| Crystal | Space group | Method | Reflectance at 589 nm [%] | Refractive index at 589 nm | Extinction coefficient κ (λ = 589 nm) | Refractive index at 193 nm | Extinction coefficient κ (λ = 193 nm) |
|---|---|---|---|---|---|---|---|
| GaCuKF₆ | C2 | SCAN0 | 1.951 | 1.325 | 0.000 | 1.380 | 0.001 |